Calculated properties

HSE06 + Boltzmann transport with a constant mean free path predicts that Cu4 Na3 S4 [Pbam, orthorhombic] (r2SCAN cell and atomic positions, with b > a > c) (remark: the same calculation in r2SCAN missed its lab check; the mean Hall coefficient's sign depends on the scattering that is assumed; so anisotropic that a polycrystal's value can lie far from the mean; numerically unsure, as it hardly conducts in one direction) has a nH(295 K) from the magnitude of the mean Hall coefficient of 0.0975 ×10²² cm⁻³.

LAK + Boltzmann transport with a constant mean free path predicts that Ge6 Mg1 Ni6 [P6/mmm, hexagonal] (cell and coordinates from the r²SCAN meta-GGA) (remark: the same calculation in r2SCAN missed its lab check; so anisotropic that a polycrystal's value can lie far from the mean) has a nH(295 K) from the magnitude of the mean Hall coefficient of 2.47 ×10²² cm⁻³ and a Hall-effect mobility at 295 K per nm of carrier mean free path of 1.85 cm²/Vs.

r2SCAN + Boltzmann transport with a constant mean free path gives Ni4 Zn1 Zr1 [F-43m, cubic] (cell and coordinates from the r²SCAN meta-GGA) (remark: this method missed its lab check; the bands' parts of the mean Hall coefficient nearly cancel, so unequal scattering could change even its sign) a nH(295 K) from the magnitude of the mean Hall coefficient of 2.12 ×10²² cm⁻³ and a Hall-effect mobility at 295 K per nm of carrier mean free path of 1.79 cm²/Vs.

HSE06 + Boltzmann transport with a constant mean free path predicts that β-IrSn4 (cell and coordinates from the r²SCAN meta-GGA) (remark: the same calculation in r2SCAN missed its lab check) has a nH(295 K) from the magnitude of the mean Hall coefficient of 3.01 ×10²² cm⁻³ and a Hall-effect mobility at 295 K per nm of carrier mean free path of 0.891 cm²/Vs.

LAK + Boltzmann transport with a constant mean free path gives S1 Sn3 Zr5 [P63/mcm, hexagonal] (cell and coordinates from the r²SCAN meta-GGA) (remark: the same calculation in r2SCAN missed its lab check; so anisotropic that a polycrystal's value can lie far from the mean) a nH(295 K) from the magnitude of the mean Hall coefficient of 11.9 ×10²² cm⁻³ and a Hall-effect mobility at 295 K per nm of carrier mean free path of 0.172 cm²/Vs.

LAK + Boltzmann transport with a constant mean free path predicts that Y3Ge4 [Cmcm] (r2SCAN structure, axes a < b < c) (remark: the same calculation in r2SCAN missed its lab check) has a nH(295 K) from the magnitude of the mean Hall coefficient of 0.918 ×10²² cm⁻³ and a Hall-effect mobility at 295 K per nm of carrier mean free path of 2.36 cm²/Vs.

HSE06 + Boltzmann transport with a constant mean free path gives TiNiSi-type LaPtSn [Pnma, orthorhombic] (r2SCAN-relaxed structure, b < a < c) (remark: the same calculation in r2SCAN missed its lab check; the mean Hall coefficient's sign depends on the scattering that is assumed; so anisotropic that a polycrystal's value can lie far from the mean) a nH(295 K) from the magnitude of the mean Hall coefficient of 5.61 ×10²² cm⁻³ and a Hall-effect mobility at 295 K per nm of carrier mean free path of 0.524 cm²/Vs.

r2SCAN with spin–orbit coupling + Boltzmann transport with a constant mean free path predicts that Cu2 In1 Y2 [P4/mbm, tetragonal] (cell and coordinates from the r²SCAN meta-GGA) (remark: the same calculation in r2SCAN missed its lab check) has a nH(295 K) from the magnitude of the mean Hall coefficient of 5.47 ×10²² cm⁻³ and a Hall-effect mobility at 295 K per nm of carrier mean free path of 0.843 cm²/Vs.

HSE06 + Boltzmann transport with a constant mean free path gives Ir3 Sn7 [Im-3m, cubic] (cell and coordinates from the r²SCAN meta-GGA) (remark: the same calculation in r2SCAN missed its lab check; its Fermi surface is small, so slight doping could change this greatly) a nH(295 K) from the magnitude of the mean Hall coefficient of 0.0147 ×10²² cm⁻³ and a Hall-effect mobility at 295 K per nm of carrier mean free path of 12.2 cm²/Vs.

HSE06 + Boltzmann transport with a constant mean free path gives YB12 [Fm-3m] (r2SCAN structure) (remark: the same calculation in r2SCAN missed its lab check) a nH(295 K) from the magnitude of the mean Hall coefficient of 1.32 ×10²² cm⁻³ and a Hall-effect mobility at 295 K per nm of carrier mean free path of 2.54 cm²/Vs.

LAK + Boltzmann transport with a constant mean free path predicts that Cu2 Li1 P2 [I4/mmm, tetragonal] (cell and coordinates from the r²SCAN meta-GGA) (remark: the same calculation in r2SCAN missed its lab check) has a nH(295 K) from the magnitude of the mean Hall coefficient of 2.68 ×10²² cm⁻³ and a Hall-effect mobility at 295 K per nm of carrier mean free path of 1.35 cm²/Vs.

r2SCAN + Boltzmann transport with a constant mean free path predicts that rock-salt nickel hydride (cell and coordinates from the r²SCAN meta-GGA) (remark: this method missed its lab check) has a nH(295 K) from the magnitude of the mean Hall coefficient of 26.8 ×10²² cm⁻³ and a Hall-effect mobility at 295 K per nm of carrier mean free path of 0.336 cm²/Vs.